DFT results

chromium antimonate (CrSbO4) (space group Cmmm); PBEsol; polycrystalline longitudinal sound velocity 7.677 km s⁻¹; aggregate shear-wave velocity VS 4.185 km s⁻¹; elastic Debye temperature θD 629.2 K
Zn6TiO8 (space group Fm-3m); SevenNet-0 (machine-learned potential); polycrystalline longitudinal sound velocity 5.704 km s⁻¹; aggregate shear-wave velocity VS 2.474 km s⁻¹; elastic Debye temperature θD 376.3 K
Rh2AuGe (space group Fm-3m), on the lattice of Rh2CuGe; SevenNet-0 (machine-learned potential); polycrystalline longitudinal sound velocity 5.291 km s⁻¹; aggregate shear-wave velocity VS 1.521 km s⁻¹; elastic Debye temperature θD 216.5 K
Lu2RuIr (space group Fm-3m); MACE-MPA-0 (machine-learned potential); polycrystalline longitudinal sound velocity 3.916 km s⁻¹; aggregate shear-wave velocity VS 2.095 km s⁻¹; elastic Debye temperature θD 263.4 K
V3GaC (space group Pm-3m), on the lattice of Ti3GaC; PET-OMat-S (machine-learned potential); polycrystalline longitudinal sound velocity 5.378 km s⁻¹; aggregate shear-wave velocity VS 2.111 km s⁻¹; elastic Debye temperature θD 292.6 K
Hf4S (space group Pm-3m); MACE-MPA-0 (machine-learned potential); polycrystalline longitudinal sound velocity 4.506 km s⁻¹; aggregate shear-wave velocity VS 2.298 km s⁻¹; elastic Debye temperature θD 274.2 K
Ag3TlTiS4 (space group P-43m); PET-OMAD-S (machine-learned potential); polycrystalline longitudinal sound velocity 2.992 km s⁻¹; aggregate shear-wave velocity VS 0.845 km s⁻¹; elastic Debye temperature θD 98.42 K
MnZn3Pt12 (space group Im-3m); MACE-MPA-0 (machine-learned potential); polycrystalline longitudinal sound velocity 4.122 km s⁻¹; aggregate shear-wave velocity VS 1.988 km s⁻¹; elastic Debye temperature θD 269.0 K
La6BiSe8 (space group Fm-3m); PET-OMat-S (machine-learned potential); polycrystalline longitudinal sound velocity 3.770 km s⁻¹; aggregate shear-wave velocity VS 2.103 km s⁻¹; elastic Debye temperature θD 224.3 K
LuNbCo4 (space group F-43m); MACE-MPA-0 (machine-learned potential); polycrystalline longitudinal sound velocity 4.358 km s⁻¹; aggregate shear-wave velocity VS 2.021 km s⁻¹; elastic Debye temperature θD 282.4 K
Cr6RuPd (space group Pm-3); MACE-MPA-0 (machine-learned potential); polycrystalline longitudinal sound velocity 5.379 km s⁻¹; aggregate shear-wave velocity VS 2.772 km s⁻¹; elastic Debye temperature θD 399.4 K
Zr6CuSn (space group Pm-3); PET-OMAD-S (machine-learned potential); polycrystalline longitudinal sound velocity 4.533 km s⁻¹; aggregate shear-wave velocity VS 2.288 km s⁻¹; elastic Debye temperature θD 279.3 K
gamma-copper(I) iodide (space group F-43m); PET-MAD-S 1.6 (machine-learned potential); polycrystalline longitudinal sound velocity 3.397 km s⁻¹; aggregate shear-wave velocity VS 1.648 km s⁻¹; elastic Debye temperature θD 183.4 K [experiment: longitudinal speed of sound = 2.797 km/s (zincblende, single crystal, 300 K, Hill average of single-crystal constants, ultrasonic pulse), Debye temperature = 181 K (zincblende)]
Fr2NiF6 (space group Fm-3m); PET-MAD-S 1.6 (machine-learned potential); polycrystalline longitudinal sound velocity 2.745 km s⁻¹; aggregate shear-wave velocity VS 1.327 km s⁻¹; elastic Debye temperature θD 163.6 K
IrCo6Ni5 (space group Cmmm); PBEsol; polycrystalline longitudinal sound velocity 6.137 km s⁻¹; aggregate shear-wave velocity VS 3.376 km s⁻¹; elastic Debye temperature θD 507.2 K
NbCo6Al5 (space group Cmmm); PBEsol; polycrystalline longitudinal sound velocity 6.829 km s⁻¹; aggregate shear-wave velocity VS 3.687 km s⁻¹; elastic Debye temperature θD 538.1 K